Calculated properties

- aluminum arsenide (F-43m, cubic), primary Al recoil, primary knock-on atom with 4 bonds to As, initial kinetic energy 10.9 eV, directed along [0.27 -0.77 1], 48° from head-on with a bonded neighbor, aimed 1.0 Å wide of the Al atom 3.9 Å ahead, one 144-atom simulation at 0 K: r²SCAN molecular dynamics kinetic energy of the primary knock-on atom at 3.84 fs 10.41 eV, kinetic energy of the primary knock-on atom at 5.14 fs 10.06 eV, kinetic energy of the primary knock-on atom at 7.82 fs 9.17 eV, kinetic energy of the primary knock-on atom at 10.64 fs 8.19 eV, kinetic energy of the primary knock-on atom at 16.74 fs 6.97 eV, kinetic energy of the primary knock-on atom at 24.86 fs 6.22 eV